{"formula": "amorphous In-Ga-Zn oxide (In:Ga:Zn = 1:3:6)", "case": "O atom (bonded to 1 In and 3 Zn; 3.92 Å from the defect) at interstitial H (charge +1; as a hydroxyl; nearest metals Ga at 2.4 Å, Zn at 2.4 Å, Zn at 2.6 Å, Ga at 3.2 Å and Zn at 3.4 Å)", "xc": "r2SCAN", "remark": "such values missed their lab check; a learned potential made the glass", "nuclear quadrupole coupling constant C_Q of ¹⁷O [MHz]": 3.45, "EFG tensor asymmetry": 0.29}
{"formula": "m-O2Zr", "case": "W interstitial defect (W_i)", "xc": "DD-RSH-CAM", "remark": "a lower state may be missing; spin-orbit coupling matters here, and is left out; less sure for a partly filled d or f shell; an unsure finite-size correction; this method missed its lab check", "charge-state transition level (5+/6+) referenced to the VBM [eV]": 1.78, "charge-state transition level (5+/6+) under the CBM [eV]": 4.51}
{"formula": "amorphous In2O3", "case": "O atom (bonded to 5 In; to 4 In without the defect; 2.38 Å from the defect) at interstitial H (charge -1; as H on metal; nearest metals In at 1.8 Å, In at 2.0 Å, In at 2.2 Å, In at 3.0 Å and In at 3.4 Å)", "xc": "HSE06 on r2SCAN geometries", "remark": "such values missed their lab check; a learned potential made the glass; usually not the lowest form at this charge; includes a lasting rearrangement of the glass", "nuclear quadrupole coupling constant C_Q of ¹⁷O [MHz]": -2.35}
{"formula": "RhSi", "sg": "P213", "case": "free-standing [110] NW (diameter 1.07 nm), longitudinal transport at 300 K, one 46-atom Rh23Si23 unit per period", "xc": "RPBE on rescaled r2SCAN geometries", "remark": "not checked against measurements", "conductance in the ballistic limit [G₀]": 1.64, "conductance per unit cross-section in the ballistic limit [×10¹⁵ S/m²]": 0.139, "ratio of ballistic conductance per cross-sectional area to that of the bulk": 1.34, "bulk-normalized conductivity (CRTA, same τ as bulk)": 0.655}
{"formula": "pristine C54 TiSi2(001)", "case": "surface Ti atom (bonded to H and 8 Si; level with the adsorbate-free surface's top heavy atom) beside intact adsorbed SiHMe3, adsorbate coverage of 0.64 per nm²", "xc": "PBEsol ΔSCF on r2SCAN+rVV10 geometries", "remark": "its lab check passed, but had no case like this; the thin slab distorts; the surface is metastable, as it has a lower form; its calibration, in a metal, may not carry over; at best metastable, as a reacted form is lower", "binding energy Eb of the titanium 2p3/2 level with respect to the Fermi energy after calibration to one experimental line [eV]": 453.76}
{"formula": "gas-phase reaction Ba(guan)2 → Ba(guan) + guan", "case": "guan: N,N'-diisopropyl-2-dimethylamidoguanidinato", "xc": "ωB97M(2)//PBE0-D3(BJ)", "remark": "not checked against measurements", "reaction enthalpy for bond cleavage at 298 K [kJ/mol]": 378.8}
{"formula": "gas-phase dissociative electron attachment e⁻ + c-C3F6O → C2F3O⁻ (SMILES F[C]1OC1(F)F) + CF3", "case": "parent molecule: hexafluoropropylene oxide", "xc": "CCSD(T)//ωB97X-D3(BJ)", "remark": "not checked against measurements", "0 K thermochemical limit for the reaction [eV]": 1.80}
{"formula": "Ru(0001) surface carrying 5.3 adsorbed oxygen atoms per nm², with no termination before adsorption", "case": "reaction H2O(g) → O(surface) + H2(g), A = 0.76 nm² per surface cell", "xc": "r2SCAN+rVV10", "remark": "this method missed its lab check", "avg. reaction energy, zero to current coverage [eV]": -0.61}
{"formula": "Si0.5Ge0.5(100) fully covered by OH–Si–Ge–H dimers, with the adsorbates on alternating sides of the row", "case": "etch step (*Ge)(*GeH)(*Si)Si(OH) + H2O(g) → (*Ge)(*GeH)Si(OH)2 + *SiH (H2O breaking the Si-Si back bond), Si site with initial bond lengths Si–O 1.66 Å, Si–Si 2.36 Å, Si–Ge 2.40 and 2.47 Å, cleavage of the 2.36 Å bond, 1.22 nm² surface cell", "xc": "r2SCAN+rVV10", "remark": "one random arrangement of the alloy; so low a frequency is only rough", "lower bound on the imaginary frequency of the transition state [cm^-1]": 193}
{"formula": "Ni2Si", "sg": "Pnma", "case": "(011) surface, outer planes as cut: Ni2/Ni2/Ni2/Ni2 at depths of 0.0/0.9/1.2/2.0 Å, axes: 5.0 × 3.7 × 7.0 Å", "xc": "RPBE//rev-vdW-DF2", "remark": "not checked against measurements", "work function φ [eV]": 4.14, "expt.": "Ni2Si (Pnma): work function 4.94 eV"}
{"formula": "carbon-doped oxide (SiCOH) with one CH3 for every three Si (amorphous Si30C10O55H30 model)", "case": "reaction Si-CH3 + HCl → Si-Cl + CH4 of one molecule with one Si-CH3 bond, a single typical 1.84 Å bond between the attacked Si (bound to 3 O, 1 C) and the leaving C (bound to 3 H, 1 Si, angles to the bond 107°, 113°, 114°)", "xc": "rev-vdW-DF2 on r2SCAN+rVV10 geometries", "remark": "barely checked against measurements; the glass is a bond-switching model; probably about 0.2 eV too low, to judge by coupled cluster on molecules", "E(TS) − E(free molecule) − E(empty glass) [eV]": 1.76, "reaction barrier measured from the molecule's most stable state beside the bond [eV]": 2.16}
{"formula": "clean cobalt (0001) surface", "case": "reaction [C5H7O2]* + MoO2Cl2 → Cl* + [C5H7O2]MoO2Cl* at a full inhibitor layer of acetylacetone (enol) (bound by Hacac → C5H7O2* + ½ H2; 2.7 per nm²), 1.47 nm² slab cell, gas phase at 10 Pa", "xc": "transition-state theory on optB88-vdW//r2SCAN+rVV10", "remark": "not checked against measurements; a structure isn't fully relaxed; from a constrained structure, not a true saddle; the adsorbed precursor is ionized, so this holds only at about one per cell; the product can fall back, so it assumes a further step that takes 1 s; with estimated vibrations", "log10 of the site-normalized net reaction rate in s⁻¹ at 250 °C, with competing channels neglected": -10.4, "log10 of the site-normalized net reaction rate in s⁻¹ at 400 °C, with competing channels neglected": -11.0, "log10 of the site-normalized net reaction rate in s⁻¹ at 550 °C, with competing channels neglected": -11.4}
{"formula": "GaAs(110), with one OH on each top Ga and one H on each top As", "case": "etch step *Ga + *OH + HF(g) + HF(g) → *Ga-F + HF(g) + H2O(g) (HF turning OH into H2O, with a second HF as the proton's relay), A = 1.35 nm² per surface cell", "xc": "HSE06-D3(BJ)//r2SCAN+rVV10", "remark": "not checked against measurements; the surface is metastable, as it has a lower form", "initial-state coadsorption energy E_coads for both molecules (negative values indicate binding) [eV]": -1.37, "ΔE (separated reactants → separated products) [eV]": -0.35, "reaction energy to the adsorbed products, referenced to the separated reactants, excluding desorption [eV]": -1.42, "ΔE_des for both gaseous products [eV]": 1.07}
{"formula": "amorphous In-Ga-Zn oxide (In:Ga:Zn = 1:1:4)", "case": "Zn atom (bonded to 4 O; 2.53 Å from the defect) at an O vacancy holding two H (charge +2; as one H on metal and a hydroxyl; the missing O was bonded to 1 In and 3 Zn; nearest metals Zn at 1.9 Å, Zn at 2.0 Å, Zn at 2.4 Å, In at 2.6 Å and Ga at 3.1 Å)", "xc": "LAK on r2SCAN geometries", "remark": "such values missed their lab check; a learned potential made the glass", "electric quadrupole interaction constant C_Q(⁶⁷Zn) [MHz]": -31.0}
{"formula": "a-InGaZnO4 (cooling rate 3 K/ps)", "case": "O atom (neighbours Zn at 1.87 Å (which has 3 O), Ga at 1.94 Å (5 O), In at 2.16 Å (6 O), In at 2.56 Å (5 O); 2.57 Å from the defect) at an O vacancy (charge +1; the missing O was bonded to 2 In and 1 Zn; nearest metals Zn at 1.9 Å, In at 2.0 Å, In at 2.0 Å, Ga at 3.3 Å and Zn at 3.6 Å)", "xc": "LAK on r2SCAN geometries", "remark": "not checked against measurements; a learned potential made the glass; this form is never the stable one in HSE06", "¹⁷O isotropic hfcc [MHz]": -50.8, "¹⁷O hyperfine principal value (smallest in magnitude) [MHz]": -42.0, "¹⁷O HFC tensor principal value of intermediate magnitude [MHz]": -42.1, "oxygen-17 principal hyperfine parameter A of largest magnitude [MHz]": -68.2}
{"formula": "polar o-Hf0.5Zr0.5O2 co-doped on the cation sublattice with In (6.25%) and Ta (6.25%)", "case": "σ = 0, Hf14Zr14In2Ta2O64 SQS (one configuration), homogeneous P reversal through Pbcm, O anions traversing the metal planes", "xc": "r2SCAN", "remark": "the same calculation in r2SCAN+rVV10 missed its lab check; real films switch at far lower fields", "forward-switching intrinsic Ec, from the steepest gradient of the energy–polarization path [MV/cm]": 16.6, "homogeneous-switching coercive field from the path's steepest slope, backward [MV/cm]": 16.3}
{"formula": "amorphous Al2O3 with 7.2 OH/nm²", "case": "GaCl3 adsorbed, slab cell with a surface area of 1.11 nm²", "xc": "transition-state theory on optB88-vdW//r2SCAN+rVV10", "remark": "not checked against measurements; includes a surface proton's move; one patch of a glass that a learned potential made; the slab has a lower form", "Arrhenius activation energy Ea,des for desorption of the intact molecule, T = 250 °C [eV]": 1.89, "log10(k_des/s⁻¹) for molecular desorption at 150 °C": -5.3, "log10(k_des/s⁻¹) for molecular desorption at 250 °C": -1.0, "log10(k_des/s⁻¹) for molecular desorption at 350 °C": 1.9, "log10(k_des/s⁻¹) for molecular desorption at 450 °C": 4.0}
{"formula": "a-C:H with a hydrogen content of 36 at.% (simulation cell C96H54)", "case": "one Cl2 molecule, site of lowest insertion energy in one supercell, nearest atom of the unperturbed glass 1.66 Å from its center, tightest contact Cl–H 1.93 Å", "xc": "PBE0-D3(BJ) on r2SCAN+rVV10 geometries", "remark": "not checked against measurements; the glass is a bond-switching model; for the intact gas, which may also react with the glass", "E_sol (vs. free gas, < 0 if bound) [eV]": 4.10}
{"formula": "SiO2/GaN structure with polar interfaces", "case": "interstitial H (charge -1; 5.2 Å into the GaN from the interface at the Ga face (0001) of GaN; nearest its centre are H at 0.0 Å, Ga at 1.8 Å and Ga at 1.8 Å) in a stack", "xc": "PBEsol on HSE06 geometries", "remark": "atoms' shifts narrowly missed their lab check; one small model of the interface", "defect-induced Ga 2p XPS binding energy shift in the initial-state approximation, averaged over 2 atoms located 1.8 Å from the center of the defect [eV]": -0.65, "defect-induced initial-state Ga 2p core-level shift for one atom 1.9 Å from the defect center [eV]": -0.62, "defect-induced N 1s XPS binding energy shift in the initial-state approximation, averaged over 3 atoms located 2.3 Å from the center of the defect [eV]": -0.51, "defect-induced N 1s XPS binding energy shift in the initial-state approximation, averaged over 3 atoms located 2.4 Å from the center of the defect [eV]": -0.72, "defect-induced Ga 2p XPS binding energy shift in the initial-state approximation, averaged over 2 atoms located 2.6 Å from the center of the defect [eV]": -0.34, "defect-induced initial-state Ga 2p core-level shift for one atom 2.7 Å from the defect center [eV]": -0.35}
{"formula": "a-InGaZnO (In:Ga:Zn = 3:1:2)", "case": "O atom (neighbours Zn at 1.83 Å (which has 3 O), In at 2.07 Å (6 O), In at 2.08 Å (5 O); 2.52 Å from the defect) at an O vacancy holding two H (charge +1; as two H on metals; the missing O was bonded to 2 In, 1 Ga and 1 Zn; nearest metals In at 2.1 Å, In at 2.1 Å, Ga at 2.3 Å, Zn at 2.8 Å and Ga at 3.3 Å)", "xc": "r2SCAN", "remark": "a learned potential made the glass; this form is never the stable one in HSE06", "atomic s spin population ρs in the PAW sphere [electrons]": 0.003, "p contribution to the atom's net spin in its projector augmented-wave (PAW) sphere [electrons]": 0.123}
{"formula": "MoO2Br2 adsorbed on Mo(110) with an Zn precoverage of 14.3 nm⁻²", "case": "lateral cell area: 1.12 nm²", "xc": "r2SCAN+rVV10//rev-vdW-DF2", "remark": "the same calculation in rev-vdW-DF2 missed its lab check on clean surfaces", "adsorption energy E_ads (negative = bound) [eV]": -1.82}
{"formula": "H-saturated Si(111) (one H bonded to each top Si atom) after 6.9 H per nm² has been adsorbed", "case": "removal of one surface atom as SiH4(g), A = 1.15 nm² per surface cell", "xc": "HSE06//r2SCAN+rVV10", "remark": "not checked against measurements; a rebuilt layer, which a real surface needn't reach; an upper bound", "removal energy at the easiest site found, with any ligands taken from the surface [eV]": 1.00}
{"formula": "hydroxylated wurtzite ZnO(0001), with 5.6 bridging OH per nm²", "case": "surface O atom (bonded to 2 H and Zn; donating an H bond to F, donating an H bond to O; 0.6 Å above the adsorbate-free surface's top heavy atom) beside reacted HF (split into F (on Zn) and H (on O)), coverage 0.92 per nm²", "xc": "PBEsol ΔSCF on r2SCAN+rVV10 geometries", "remark": "its lab check passed, but had no case like this; the slab has an unscreened polarization field; the slab's own field lowers the top's lines by roughly 0.2 eV against the substrate's; other products may be lower", "binding energy Eb of the oxygen 1s level with respect to the vacuum level of the surface without adsorbates (calibrated to one measured line) [eV]": 535.78, "ΔEB(O 1s) relative to the substrate line [eV]": 2.25}
{"formula": "adsorbate-free Ir(111)", "case": "C atom (bonded to H and 2 O) of intact adsorbed HCOOH, adsorbate coverage of 0.98 per nm²", "xc": "PBEsol ΔSCF on r2SCAN+rVV10 geometries", "remark": "not checked against measurements", "work-function-corrected C 1s binding-energy shift (φ of the adsorbate-free surface added) relative to C coordinated by H and 2 O in the free HCOOH molecule [eV]": -2.56}
{"formula": "transfer of CH2CHCH2 from adsorbed Al(CH2CHCH2) to the Al/Ir-terminated IrAl(110) surface, leaving Al*", "xc": "rev-vdW-DF2", "remark": "this method puts whole depositions too far uphill", "reaction energy relative to isolated adsorbed species, without coadsorbate interactions [eV]": -0.18}
{"formula": "rock salt Al0.67Sc0.33N with Mg on 2.08% of the cation sites and Ti on 2.08% of the cation sites", "case": "stress-free, one quasi-random Al30Sc16TiMgN48 cell", "xc": "r2SCAN+rVV10", "mean Al charge state from Bader partitioning, positive for electron loss [e]": 2.52, "mean Sc charge state from Bader partitioning, positive for electron loss [e]": 1.89, "mean Mg charge state from Bader partitioning, positive for electron loss [e]": 1.71, "mean Ti charge state from Bader partitioning, positive for electron loss [e]": 2.12, "mean N charge state from Bader partitioning, positive for electron loss [e]": -2.29}
{"formula": "reconstructed clean β-Ga2O3(010) surface after replacement of 2.9 O atoms per nm² with 2 Br each", "case": "A = 1.37 nm² per surface cell", "xc": "r2SCAN+rVV10", "remark": "a rebuilt layer, which a real surface needn't reach; from a provisional projection", "⟨ICOHP⟩ of Br–Ga bonds, added Br bound to 1 Ga [eV]": -6.42, "mean ICOBI per Br–Ga bond, added Br with 1 Ga neighbors": 0.90}
{"formula": "CO on OH-terminated hexagonal La2O3(0001) with 10.0 OH per square nanometre", "case": "molecular adsorption, coverage 0.83 nm⁻²", "xc": "RPBE-D3//r2SCAN+rVV10", "remark": "not checked against measurements; one of several forms of this termination; the surface is metastable, as it has a lower form", "adsorption energy (negative if bound) [eV]": -0.18}
{"formula": "the gas-phase reaction B(OtBu)3 → B(OtBu)2 + OtBu", "xc": "a collision-limit estimate on PBE0-D3(BJ)", "remark": "not checked against measurements", "log10 of the upper limit to the high-pressure-limit rate constant (s⁻¹) at 200 °C": -37.0, "log10 of the upper limit to the high-pressure-limit rate constant (s⁻¹) at 300 °C": -26.7, "log10 of the upper limit to the high-pressure-limit rate constant (s⁻¹) at 400 °C": -19.6}
{"formula": "substitutional Al on the Zn site at the 180° domain wall lying in the (21-30) plane of wurtzite ZnO", "case": "IDB* wall with one kink per 2.5 unit cells, moving by kink propagation, q = +1, wall area per defect 89 Å²", "xc": "LDA on r2SCAN+rVV10 geometries", "remark": "not checked against measurements", "domain-wall motion barrier without the defect, for the same wall area [eV]": 0.524}
{"formula": "a free-standing (111) film of 2 cation layers cut from monoclinic (P21/c) HfO2", "case": "bare", "xc": "r2SCAN+rVV10", "remark": "not checked against measurements", "mean interplanar spacing of cation planes 1 and 2 over both film surfaces, indexed from each surface inwards [Å]": 2.776}
{"formula": "wurtzite Al0.75Sc0.25N alloyed with Ca and Si at 2.08% and 2.08% of the cation sites, respectively", "case": "fully relaxed, single Al34Sc12SiCaN48 SQS", "xc": "r2SCAN", "remark": "the same calculation in r2SCAN+rVV10 missed its lab check", "ε∞ (E ⊥ c)": 4.80, "ion-clamped dielectric constant parallel to c": 5.00}